DFT results

Sb on the Ni site (SbNi) in rhombohedral nickel(II) selenide (R-3m) (site fraction 1/14) was studied in r2SCAN meta-GGA, where its near-Fermi-level density of states (DOS, window half-width ≈ 0.4 eV) equals 0.732 states/eV per atom.

Neutral S on the Se site (SSe) (site 3 of 3) in trigonal Cd5ZnS3Se3 (P3m1) (36 atoms per supercell) was studied in GGA-PBEsol, where its computed highest occupied to lowest unoccupied eigenvalue gap equals 0.610 eV.

Within HSE06 hybrid DFT, triclinic YBi2ScO6 (P1) is found to have a median energy of optical transitions of 7.529 eV.

Within r2SCAN meta-GGA, tetragonal TiCo2Pt (P4/mmm) (remark: doubtful: a missing or small moment may come from starting with too little spin, or none) is found to have a lattice constant a of 3.704 angstrom and a c-axis lattice parameter of 3.626 angstrom.

Within r2SCAN meta-GGA, cubic dicesium cerium hexachloride(111) surface (Fm-3m) (t_film = 18.3 Å) is found to have a specific surface energy of 0.07 J m⁻².

Within r2SCAN+SOC, Se substituting for S (next to 3 Hf and 3 Sc) in Sc3HfC2S2 (P3m1) (1 in 8) is found to have a near-Fermi-level density of states (DOS, window half-width ≈ 0.4 eV) of 0.262 states/eV per atom.

Within r2SCAN meta-GGA, Cl on the O site (ClO) (5-fold site) in orthorhombic CdZnSnO4 (Pmma) (Cl doping level: 6.25%) is found to have a lattice constant a of 6.375 angstrom, a length of lattice vector b of 3.303 angstrom, a c-axis lattice parameter of 8.909 angstrom and a per-atom volume change ΔV/V0 of 3.686 %.

Within HSE06 hybrid DFT, the (11-20) surface of BaSc2S3 (P-3m1) (7.6 Å film) is found to have a computed energy gap of 0.00 eV.

monoclinic Fe2Pd5(001) surface (C2/c) (t_film = 3.5 Å) was studied in HSE06 hybrid DFT (remark: doubtful: the result may have an error that comes from the set-up or the analysis), where its maximum local spin moment equals 3.552 Bohr magnetons.

Re on the Hg site (ReHg) in stannite-type Cu2HgSnTe4 (site fraction 1/4) was studied in MS-PBEl (remark: doubtful: the moment doesn't fit the electron count, so bands are partly filled on this k-mesh), where its net spin magnetic moment per cell equals 0.630 Bohr magnetons and its maximum local spin moment equals 0.373 Bohr magnetons.

Ge substituting for S (site 1 of 3) in 6H-ZnS (P63mc) (1 in 24) was studied in HSE12s (remark: doubtful), where its computed width of the largest electronic gap close to EF equals 1.056 eV, its net spin magnetic moment per cell equals 0.500 Bohr magnetons and its maximum local spin moment equals 0.139 Bohr magnetons. Experiment gives undoped ZnS (6H, P63mc) a band gap of 3.84 eV.

Within GGA-PBEsol, a sheet of GeTiTe3 is found to have a near-Fermi-level density of states (DOS, window half-width ≈ 0.4 eV) of 0.628 states/eV per atom, a spin polarization P close to the Fermi level of 15.72 % and a maximum local spin moment of 0.190 Bohr magnetons.